| Compound | System | Method | Remark | Result |
|---|---|---|---|---|
| As dangling bond with one As, one Ga and one In back-bond near the Al₂O₃/As-terminated In₀.₅Ga₀.₅As(001) interface | 1.3 Å into the In0.5Ga0.5As from interface 1, the upper As-terminated (001) face of In0.5Ga0.5As against Al2O3, total charge 0, reaction: As-H + NH3 → As-NH2 + H2 | RPBE | one path at one site in one model; may include a change elsewhere in the stack; not checked against measurements | energy of the initial state relative to the neutral passivated site alone and NH3 in the gas 0.14 eV; energy of the transition state relative to the neutral passivated site alone and NH3 in the gas 1.92 eV; energy of the final state relative to the neutral passivated site alone and NH3 in the gas 1.03 eV |
| N3≡Ga• dangling bond near the Al₂O₃/Al₀.₂₅Ga₀.₇₅N(0001) interface | 0.9 Å into the Al0.25Ga0.75N from interface 1, the Ga face, (0001), of Al0.25Ga0.75N against Al2O3, total charge 0, reaction: Ga-H + NH3 → Ga-NH2 + H2 | HISS | one path at one site in one model; an end point may not be fully relaxed; the path dips below its start; not checked against measurements | energy of the initial state relative to the neutral passivated site alone and NH3 in the gas 1.37 eV |
| SiO₂ layer on Si(001) (model no. 3) | Si dangling bond (backed by three Si, a centre of the Pb family) near the interface, 0.9 Å into the Si from interface 1, total charge 0, reaction: Si-H + NH3 → Si-NH2 + H2 | r2SCAN+rVV10 | one path at one site in one model; not checked against measurements | energy of the initial state relative to the neutral passivated site alone and NH3 in the gas -0.30 eV; energy of the transition state relative to the neutral passivated site alone and NH3 in the gas 1.03 eV; energy of the final state relative to the neutral passivated site alone and NH3 in the gas -0.11 eV |